Computed values

SevenNet-0 (machine-learned potential) run on ScInS3 in P6_3/mmc, no. 194 finished: formation energy = -1.1 eV per atom
LDA (VWN)+SOC run on δ-SnAu in P6_3/mmc, no. 194, P = 4 GPa finished: calculated band gap = 0.0 eV [observed: SnAu (B8_1, P63/mmc) at ambient pressure: band gap = 0 eV (a metal, no gap)]
EAM (force field) run on WMo in Cmmm, +1.6% uniaxial strain along [001], other dimensions held (remark: without LO-TO splitting) finished: highest zone-center phonon frequency = 255 cm⁻¹
DFT-PBEsol run on MnHfSr2O6 in P4/mmm, no. 123, P = 15 GPa (remark: not the ground state) finished: change in volume = -7.004 %
MACE-MPA-0 (machine-learned potential) run on tistarite (titanium(III) oxide), (10-10) plane strained biaxially by +1% finished: energy relative to the unstrained cell = 1.352 meV/atom, mean in-plane stress, positive in tension = 2.108 GPa
DFT (LDA) run on TiTaO4 in I-4m2 finished: density of states within about 0.2 eV of the Fermi level = 0.704 states/eV per atom, spin polarisation near the Fermi level = 85.53 %, largest spin moment on one atom = 0.626 μB
DFT-PBE run on cobalt aluminide in P-6m2, no. 187 finished: formation energy = -0.3 eV per atom [observed: CoAl (Pm-3m): formation enthalpy = -113 kJ/mol]
HSE06@PBE run on ZnHfO3 in R3c finished: calculated smallest direct gap = 5.438 eV
DFT-PBE run on PbTiSr2O6 in P4/mmm, no. 123 finished: lowest optical phonon at the zone centre (negative if imaginary) = -279.1 cm⁻¹
Tersoff (force field) run on GeSi3 in P3m1, no. 156, (0001) plane strained biaxially by +2.4% finished: energy relative to the unstrained cell = 14.77 meV/atom, mean in-plane stress, positive in tension = 4.624 GPa
DFT-PBEsol run on SnSi3 in Fmm2, no. 42, uniaxial strain ε = +1% along [001] finished: lowest optical phonon at the zone centre (negative if imaginary) = 89.36 cm⁻¹
GW (G₀W₀@PBE) run on Al2SeS in P-6m2, no. 187, +2.25% biaxial strain parallel to (0001), zero out-of-plane strain finished: calculated smallest direct gap = 3.100 eV
RPBE run on lithium orthoantimonate in Pmn2_1, no. 31 finished: formation energy = -1.7 eV per atom
PET-OMat-S (machine-learned potential) run on AlInGa2P4 in P3m1, no. 156, 30% unlike-species pairs, P3m1 ordering finished: volume = 22 Å³ per atom
PBEsol+D3(BJ) run on GaAlO3 in R-3c (remark: doubtful: it includes the strain energy of another functional's geometry) finished: formation energy = -2.4 eV per atom
r2SCANh run on Ga4PN3 in P-43m, no. 215, P = 15 GPa finished: calculated band gap = 0.7 eV
DFT-PBEsol run on Sb3InO4Te2 in Amm2, no. 38, P = 8 GPa finished: density of states within about 0.2 eV of the Fermi level = 0.138 states/eV per atom
PBE+U run on In4Co2Gd5 in Pbam, no. 55 finished: net magnetic moment = 3.3 μB per atom
GFN1-xTB (tight binding) run on Ga6N5P in Cm, no. 8, uniaxial strain ε = +4.5% along [010] finished: volume = 15 Å³ per atom
DFT-PBEsol run on AlSc2YN4 in I4/mmm, no. 139, uniaxial strain ε = +2% along [100] finished: energy relative to the unstrained cell = 3.981 meV/atom, uniaxial stress, positive in tension = 5.539 GPa
r2SCAN+rVV10 run on SnAsBr in P3m1 (remark: without LO-TO splitting) finished: highest zone-center phonon frequency = 216 cm⁻¹
DFT-PBE run on LaCBr, atomically thin sheet, using the YCBr cell parameters finished: calculated band gap = 0.0 eV
PBE+D3(BJ) run on AlB7N8 in Amm2, no. 38 finished: calculated band gap = 2.2 eV
DFT-r2SCAN run on PdScC2 in P4/nmm, no. 129, using the ScAgC2 cell parameters finished: calculated band gap = 0.0 eV